Computed values

Within PBEsol, Ge substituting for Ga in calcite-type GaBO3 (R-3c) (1 in 8) is found to have a net spin moment of the cell of 1 μB and a largest spin moment on one atom of 0.238 μB.
Within PBEsol, In substituting for Sn in SnGe7 (P3m1) (1 in 4) (remark: doubtful) is found to have a net spin moment of the cell of 0.183 μB and a largest spin moment on one atom of 0.010 μB.
Within WC, a N atom occupying a C lattice site (N_C) (6-fold site) in Sc4C3 (R-3m, rhombohedral) (16.7% N) (remark: doubtful) is found to have a net spin moment of the cell of 0.000 μB and a largest spin moment on one atom of 0.000 μB.
A neutral S antisite on the P site (S_P) in nickel phosphorus trisulfide (NiPS3) (C2/m, monoclinic) (30-atom cell) was studied in PBE (remark: doubtful), where its net spin moment of the cell equals 0.145 μB and its largest spin moment on one atom equals 1.014 μB.
A zinc substitutional on boron in BN (F-43m) (dopant: Zn, 12.5%) was studied in PW91 (remark: doubtful), where its net spin moment of the cell equals 0.000 μB and its largest spin moment on one atom equals 0.000 μB.
Within HSE03, a neutral In vacancy (site 1 of 2) in In2Ga3Sb5 (P1) (30-atom cell) (remark: doubtful) is found to have a net spin moment of the cell of 0.102 μB and a largest spin moment on one atom of 0.015 μB.
Ni substituting for Ga in AlInGaPSb2 (P21) (1 in 4) was studied in PBEsol (remark: doubtful), where its net spin moment of the cell equals 0.465 μB and its largest spin moment on one atom equals 0.128 μB.
Within PBEsol, a neutral Al vacancy in In2AlN3 (P3m1) (24-atom cell) is found to have a net spin moment of the cell of 2.993 μB and a largest spin moment on one atom of 0.457 μB.
A neutral Y antisite on the Ta site (Y_Ta) (site 1 of 2) in Ta2YLaO8 (C2, monoclinic) (24-atom cell) was studied in PBEsol, where its net spin moment of the cell equals 2 μB and its largest spin moment on one atom equals 0.366 μB.
Co substituting for Mn in L12 MnNi3 (Pm-3m) (1 in 8) was studied in LDA (VWN), where its net spin moment of the cell equals 36.94 μB and its largest spin moment on one atom equals 3.141 μB.
Within HSE06, a Bi atom occupying a Sn lattice site (Bi_Sn) in NaCl-type tin selenide (1 in 16) is found to have a net spin moment of the cell of 1 μB and a largest spin moment on one atom of 0.334 μB.
Within revPBE, a neutral Mg-site vacancy (V_Mg) in ordered Mg0.5Zn0.5O (P-4m2, tetragonal) (32-atom cell) is found to have a net spin moment of the cell of 2 μB and a largest spin moment on one atom of 0.340 μB.
Within PBE, Au substituting for Pd (site 1 of 3) in Pd5Ni (P-3m1) (1 in 20) (remark: doubtful) is found to have a net spin moment of the cell of 9.531 μB.
The neutral O interstitial (O_i) in HgMgSeTe (P3m1, trigonal) (36-atom cell) was studied in r²SCANh (remark: doubtful), where its net spin moment of the cell equals 0.005 μB.
A neutral Co vacancy (4-fold site) in MgCo4O8 (R3m) (26-atom cell) was studied in LAK, where its net spin moment of the cell equals 11 μB and its largest spin moment on one atom equals 2.997 μB.
An Al atom occupying a Ge lattice site (Al_Ge) (site 2 of 3) in ordered Ge1.5Si1.5N4 (Pm, monoclinic) (1 in 6) was studied in PBEsol (remark: doubtful), where its net spin moment of the cell equals 0.355 μB and its largest spin moment on one atom equals 0.102 μB.
A Ti atom occupying a Nb lattice site (Ti_Nb) in NbTaLi2O6 (R3, rhombohedral) (1 in 4) was studied in PBEsol, where its net spin moment of the cell equals 0.998 μB and its largest spin moment on one atom equals 0.101 μB.
Within PBEsol, a Pb atom occupying a Rh lattice site (Pb_Rh) in 3R-RhCuO2 (1 in 7) (remark: doubtful) is found to have a net spin moment of the cell of 0.397 μB and a largest spin moment on one atom of 0.029 μB.
A neutral La-site vacancy (V_La) in AlFeLa2O6 (R-3, rhombohedral) (40-atom cell) was studied in PBEsol, where its net spin moment of the cell equals 16.98 μB and its largest spin moment on one atom equals 3.560 μB.
A neutral Al vacancy in In3AlO6 (R3) (40-atom cell) was studied in PBE, where its net spin moment of the cell equals 3 μB and its largest spin moment on one atom equals 0.286 μB.
Sn substituting for Sc in Sc2O3 (R-3c) (25% Sn) was studied in BLYP (remark: doubtful: the moment doesn't fit the electron count, so bands are partly filled on this k-mesh), where its net spin moment of the cell equals 0.760 μB and its largest spin moment on one atom equals 0.240 μB.
A neutral O-site vacancy (V_O) (site 3 of 6) in γ-tungsten trioxide (32-atom cell) was studied in HSE06 (remark: doubtful), where its net spin moment of the cell equals 0.490 μB and its largest spin moment on one atom equals 0.085 μB.
A neutral native H interstitial (H_i) in lithium hydrosulfide (LiHS) (Ama2, orthorhombic) (48-atom cell) was studied in PBEsol, where its net spin moment of the cell equals 0.968 μB and its largest spin moment on one atom equals 0.291 μB.
An Ag atom occupying a Cd lattice site (Ag_Cd) (site 3 of 5) in ordered CdSe0.4Te0.6 (Cm, monoclinic) (1 in 15) was studied in r2SCAN (remark: doubtful: the moment doesn't fit the electron count, so bands are partly filled on this k-mesh), where its net spin moment of the cell equals 0.556 μB and its largest spin moment on one atom equals 0.071 μB.